Compound  Space group  Case  Method  Result
ordered Mg0.5Hg0.5O  R-3m, no. 166  -  SevenNet-0 (machine-learned potential)  arithmetic mean of the Voigt and Reuss shear moduli 24.84 GPa; E_Hill 68.72 GPa; elastic modulus C11 135.9 GPa; elastic modulus C12 45.62 GPa; elastic modulus C13 53.59 GPa; elastic modulus C33 401.6 GPa
MgInGaO4  R3m  -2% biaxial strain in the (0001) plane  DFT (PBEsol)  E_strain 8.968 meV atom⁻¹; mean in-plane stress σ_∥ (positive = tensile) -5.960 GPa
CaAgGaTe3  Cm  -  DFT (r2SCAN)  average distance from the Ca site to its 4 nearest neighbors 3.061 Å
Eu2Pd3  Immm, no. 71  -  hybrid DFT (HSE06)  calculated E_g 0.0 eV